Formula	Space group	Case	Functional	Remark	Result
scandium trialuminide	Pm-3m, no. 221	Cu3Au-type structure, (110) biaxial tension, in-plane strains equal, out-of-plane direction relaxed	r²SCAN	not checked against measurements; in r2SCAN an instability sets in before the peak	biaxial σ<sub>ideal</sub> (true stress, first peak) 15.8 GPa; biaxial ε<sub>eng</sub> at σ<sub>peak</sub> 18 %; ideal strength normalized by the biaxial modulus 0.068
GeTe	R3m	polar rhombohedral structure, in biaxial tension in (11-20), equal strains in the plane, free along its normal	PBEsol	not checked against measurements; in r2SCAN an instability sets in before the peak	biaxial σ<sub>ideal</sub> (true stress, first peak) 5.12 GPa; biaxial ε<sub>eng</sub> at σ<sub>peak</sub> 14 %
ruthenium monosilicide	Pm-3m, no. 221	isotropic in-plane tensile strain, (111) orientation, out-of-plane lattice spacing optimized	PBEsol	not checked against measurements; in r2SCAN an instability sets in before the peak	biaxial σ<sub>ideal</sub> (true stress, first peak) 38.2 GPa; biaxial ε<sub>eng</sub> at σ<sub>peak</sub> 20 %
Ru	P63/mmc	in biaxial tension in (11-20), equal strains in the plane, free along its normal	PBEsol	not checked against measurements; in r2SCAN an instability sets in before the peak	biaxial σ<sub>ideal</sub> (true stress, first peak) 49.6 GPa; biaxial ε<sub>eng</sub> at σ<sub>peak</sub> 14 %